Task: estimate the DFT-r2SCAN result for the (112) surface of Sr2Zn4InGe3 (space group P-4m2) (ending in Ge over Zn).
Answer: E<sub>surf</sub> 0.70 J m-2

Task: estimate the DFT-r2SCAN result for the (001) surface plane of SrCoGa<sub>4</sub> intermetallic (space group Pmma) (top layer Sr, then 2 Ga).
Answer: E<sub>surf</sub> 0.83 J m-2

Q: What does DFT-r2SCAN give for the (010) surface of ZrSn2 (space group Fddd) (ending in Sn over Zr)?
A: The E<sub>surf</sub> is 1.11 J m-2.

Task: estimate the DFT-r2SCAN result for the (130) surface plane of Ta<sub>3</sub>AlC (tantalum aluminum carbide) (space group Cmcm) (top layer Al, then 3 Ta).
Answer: E<sub>surf</sub> 2.33 J m-2

Task: estimate the r²SCAN+rVV10 result for the (021) surface of Y5Fe2Te2 (space group Cmcm) (ending in Y over Y and YTe).
Answer: E<sub>surf</sub> 0.96 J m-2

Q: What does r²SCAN+rVV10 give for the (010) surface plane of VAgP<sub>2</sub>S<sub>6</sub> (space group P2/c) (top layer Ag, then 2 S)?
A: The E<sub>surf</sub> is 0.37 J m-2.

Q: What does r²SCAN+U give for the (10-14) surface plane of CoSnF<sub>6</sub> (cobalt tin fluoride) (space group R-3) (top layer a half-occupied layer of F, then a half-occupied layer of F and CoSnF<sub>2</sub>)?
A: The E<sub>surf</sub> is 0.74 J m-2.

Q: What does DFT-r2SCAN give for the (101) surface plane of Ba<sub>3</sub>SiO<sub>5</sub> (tribarium silicate) (space group I4/mcm) (top layer a half-occupied layer of O, then O and Ba)?
A: The E<sub>surf</sub> is 0.79 J m-2.

Q: What does r²SCAN+rVV10 give for the (210) surface of Al4Sb3As (space group P-43m) (ending in half a plane of SbAs over Al)?
A: The E<sub>surf</sub> is 1.07 J m-2.

Q: What does DFT-r2SCAN give for the (001) surface plane of Ag<sub>2</sub>ZnP<sub>2</sub>O<sub>7</sub> (silver zinc pyrophosphate) (space group P4<sub>2</sub>/mnm) (top layer a half-occupied layer of Ag, then 7 O)?
A: The E<sub>surf</sub> is 0.43 J m-2.

Task: estimate the DFT-r2SCAN result for the (10-11) surface plane of Sc<sub>5</sub>Si<sub>3</sub> (scandium silicide) (space group P6<sub>3</sub>/mcm) (top layer a half-occupied layer of Sc, then Si, Sc, ScSi, Sc, Si and 2 Sc).
Answer: E<sub>surf</sub> 1.66 J m-2

Task: estimate the r²SCAN+rVV10 result for the (110) surface of Y2MgSe4 (space group Fd-3m) (ending in half a plane of YSe2 over YMgSe2).
Answer: E<sub>surf</sub> 0.96 J m-2

Q: What does r²SCAN+rVV10 give for the (-111) surface plane of C<sub>26</sub>H<sub>36</sub>Cd<sub>2</sub>N<sub>2</sub>S<sub>6</sub> (space group P-1) (top layer H (out of HS), then H, C (out of CH), a half-occupied layer of H, H (out of CH), H<sub>2</sub>S, C, S (out of HS) and CdNH<sub>2</sub>)?
A: The E<sub>surf</sub> is 0.19 J m-2.

Task: estimate the DFT-r2SCAN result for the (011) surface plane of Ca<sub>5</sub>MoN<sub>5</sub> (calcium molybdenum nitride) (space group Pbcm) (top layer N, then CaN, Ca, Ca (out of Ca<sub>2</sub>N) and CaMo).
Answer: E<sub>surf</sub> 1.05 J m-2

Q: What does DFT-r2SCAN give for the (10-14) surface plane of O3-sodium titanium disulfide (top layer S, then NaTi)?
A: The E<sub>surf</sub> is 0.37 J m-2.

Q: What does r²SCAN+rVV10 give for the (011) surface plane of C<sub>16</sub>H<sub>14</sub>FeN<sub>6</sub>S<sub>4</sub> (space group P-1) (top layer S, then C, H, HS, H, N, C, C<sub>2</sub>H, H, N and C<sub>4</sub>H)?
A: The E<sub>surf</sub> is 0.20 J m-2.

Task: estimate the DFT-r2SCAN result for the (001) surface of PuWC2 (space group Pnma) (ending in C over W).
Answer: E<sub>surf</sub> 1.99 J m-2

Task: estimate the DFT-r2SCAN result for the (110) surface plane of GaZnON (space group Pmc2<sub>1</sub>) (top layer GaZnON, then GaZnON).
Answer: E<sub>surf</sub> 1.64 J m-2

Task: estimate the DFT-r2SCAN result for the (0001) surface plane of Sr<sub>3</sub>Mg<sub>2</sub>Cu<sub>2</sub>P<sub>4</sub> (strontium magnesium copper phosphide) (space group P-3m1) (top layer Mg, then P).
Answer: E<sub>surf</sub> 0.77 J m-2

Task: estimate the DFT-r2SCAN result for the (10-10) surface plane of NaNbS<sub>2</sub> (sodium niobium sulfide) (space group P6<sub>3</sub>/mmc) (top layer a half-occupied layer of NaNb, then S).
Answer: E<sub>surf</sub> 1.39 J m-2

Q: What does DFT-r2SCAN give for the (01-12) surface plane of Ca<sub>3</sub>Ag<sub>2</sub>Al<sub>7</sub> intermetallic (space group R-3m) (top layer AgAl<sub>2</sub>, then Ca)?
A: The E<sub>surf</sub> is 0.98 J m-2.

Q: What does DFT-r2SCAN give for the (001) surface plane of LiBeAs (lithium beryllium arsenide) (space group P4/nmm) (top layer Li, then As)?
A: The E<sub>surf</sub> is 0.37 J m-2.

Q: What does DFT-r2SCAN give for the (10-11) surface plane of ψ-In<sub>2</sub>Au<sub>3</sub> (top layer Au, then AuIn<sub>2</sub>)?
A: The E<sub>surf</sub> is 0.83 J m-2.

Task: estimate the DFT-r2SCAN result for the (010) surface plane of Sc<sub>5</sub>SiSe<sub>5</sub> (space group C2/m) (top layer Sc<sub>5</sub>SiSe<sub>5</sub>, then Sc<sub>5</sub>SiSe<sub>5</sub>).
Answer: E<sub>surf</sub> 0.54 J m-2

Task: estimate the DFT-r2SCAN result for the (0001) surface plane of kappa-phase Mo<sub>4</sub>Zr<sub>9</sub>B (top layer a half-occupied layer of Mo, then 3 Zr).
Answer: E<sub>surf</sub> 2.28 J m-2

Q: What does r²SCAN+rVV10 give for the (10-11) surface plane of GeSiTe<sub>3</sub> (space group P-31m) (top layer Te, then Ge)?
A: The E<sub>surf</sub> is 0.33 J m-2.

Task: estimate the DFT-r2SCAN result for the (110) surface of AlTaO4 (space group Pbcn) (ending in O over Al).
Answer: E<sub>surf</sub> 1.40 J m-2

Q: What does DFT-r2SCAN give for the (110) surface plane of Sr<sub>2</sub>O<sub>2</sub>F<sub>2</sub> (space group C2/m) (top layer SrF, then O)?
A: The E<sub>surf</sub> is 0.75 J m-2.

Q: What does DFT-r2SCAN give for the (001) surface plane of Bi<sub>2</sub>(SO<sub>4</sub>)<sub>3</sub> (bismuth(III) sulfate) (space group C2/c) (top layer Bi, then O)?
A: The E<sub>surf</sub> is 0.33 J m-2.

Task: estimate the DFT-r2SCAN result for the (101) surface of La3Pd5Si (space group Imma) (ending in half a plane of Pd over La).
Answer: E<sub>surf</sub> 1.01 J m-2

Task: estimate the DFT-r2SCAN result for the (10-10) surface plane of TiCrAs<sub>2</sub> (titanium chromium arsenide) (space group P-3m1) (top layer As, then Cr).
Answer: E<sub>surf</sub> 1.23 J m-2

Task: estimate the r²SCAN+U result for the (001) surface of Mn3Fe4V6O24 (space group P-1) (ending in half a plane of O over Fe).
Answer: E<sub>surf</sub> 0.59 J m-2